crystal, symmetry, system, functional, result
tetragonal Mg2TeS, #122, (102)-oriented surface, r2SCAN+rVV10, E_vac − E_VBM 6.02 eV
rhombohedral CsPr2LuI2O12, #148, -, r2SCAN0, high-frequency relative permittivity 2.81; wavenumber of the lowest optical phonon at the Γ point 36 cm-1; maximum phonon frequency ω_max at Γ (with NAC) 832 cm-1
orthorhombic Na2AuSb, #63, "temperature: 600, bands: hse06, carriers: electrons, doping: 19", strained cells' stresses (r2SCAN+rVV10), longitudinal (P-wave) modulus fed into AMSET 52 GPa
hexagonal Ni9In7Ga2, #191, -, DFT-r2SCAN, shear modulus G 63 GPa; elastic modulus 161 GPa
rhombohedral Sc3SiB5, #155, spin-orbit: if heavy, DFT-r2SCAN, "r2SCAN electron-phonon resistivity at 300 K in the lowest-resistivity direction, including any SOC correction 8.26 μΩ cm; resistivity anisotropy ρ_max/ρ_min (r2SCAN, with any spin-orbit correction) 1.23; phonon contribution to the electrical resistivity at 77 K (Ziman formula) 0.30 μΩ cm; relative increase in electron-phonon resistivity with temperature at 300 K in r²SCAN (spin-orbit correction included, if any) 0.514 % per K; electron transport relaxation time τtr at 300 K (Drude model, r2SCAN, incl. any SOC correction) 18.8 fs; bare plasma frequency from the r2SCAN functional, after any correction for spin-orbit effects 5.44 eV"
rhombohedral InGaVO4, #160, -, DFT-r2SCAN, theoretical density 5.93 g/cc; formation energy with respect to competing phases 149 meV per atom; crystal binding energy relative to isolated atoms 5.03 eV per atom; total DOS at the Fermi energy 0.09 per eV per atom
rhombohedral MnTiO3, #161, -, r2SCAN+U, shear modulus G 75 GPa; elastic modulus 197 GPa
ZnBeTe2, R3m, -, r2SCAN+rVV10, formation enthalpy -0.47 eV per atom
triclinic ZnMoO4, #2, temperature: 300, "Boltzmann equation in PET-MAD, on a structure that the potential relaxed and DFT didn't", "κC/(κP + κC) at 300 K (phonon BTE, ML potential) 49.02 %; four-phonon scattering fraction for heat-carrying phonons at 300 K (BTE, MLIP) 24.4 %; phonon MFP at 50% of cumulative κL at 300 K from the Boltzmann transport equation with an MLIP 6.6 nm; κ_lat (a axis, 300 K, MLIP-BTE) 1.17 W/m·K; MLIP-based phonon thermal conductivity in the b direction at 300 K from Boltzmann transport theory 1.11 W/m·K; κph ∥ c (300 K, BTE, ML potential) 0.88 W/m·K"
orthorhombic TaOsP, #62, -, DFT-r2SCAN, total magnetic moment per atom 0.00 Bohr magnetons per atom
tetragonal HgSnAs2, #122, -, DFT-r2SCAN, total magnetic moment per atom 0.00 Bohr magnetons per atom
rhombohedral La4Ti3O12, #148, -, DFT-PBEsol, shear modulus G 77 GPa; elastic modulus 201 GPa
Sr2PtIn2As3, P-6m2, (20-21) surface, DFT-r2SCAN, surface energy γ 0.79 J/m2
orthorhombic BaSr2Al2Ge2, #71, -, DFT-r2SCAN, total magnetic moment per atom 0.00 Bohr magnetons per atom
Cs4Te3O9, C2, (10-1) surface, DFT-r2SCAN, surface energy γ 0.13 J/m2
tetragonal ScSiTe, #129, -, r2SCAN+D4, computed band gap Eg 0.00 eV